At the rev-vdW-DF2 level, the band of the symmetric N-C stretch of CH3 bonded to N (3 modes per cell) at the reacting site after the step Zn-O-H* + Hf(NMe2)4 → Zn-O-Hf(NMe2)3* + HNMe2 (earlier: ZnMe2 binds at O-H and loses Me as CH4, then H2O replaces the grafted group's Me with OH, releasing CH4) on α-cristobalite SiO2(101) with 4.9 single silanols per nm² (1.6 nm² cell) (remark: the product may have lower forms) shows a mean bond length ⟨r⟩ of the stretching bonds of 1.462 Å.

At the rev-vdW-DF2 level, the band of the O-H stretch of weakly hydrogen-bonded OH bonded to Ga and In (one mode per cell) at the reacting site after the step O-H* + O-Si(SiCl3)Cl2* → (O)2Si(SiCl3)Cl* + HCl (earlier: Si2Cl6 binds at O-H and loses Cl as HCl; SiCl3 = trichlorosilyl) on amorphous InGaZnO4 with 6.9 OH per nm² (1.2 nm² cell) (remark: one small patch, and a learned potential made the glass; the product may have lower forms) shows a mean bond length ⟨r⟩ of the stretching bonds of 0.979 Å.

According to rev-vdW-DF2, the band of the free N-H stretch of hydrogen-bonded NH2 bonded to Si (one mode per cell) at the reacting site before the step N-HfCl(NH2)2* + NH3 → N-Hf(NH2)3* + HCl (earlier: HfCl4 binds at N-H and loses Cl as HCl, then NH3 replaces the grafted group's Cl with NH2, releasing HCl (twice)) on β-Si₃N₄(0001) with 6.0 NH₂/nm² and 6.0 NH/nm² (1.5 nm² supercell) has a mean bond length ⟨r⟩ of the stretching bonds of 1.022 Å.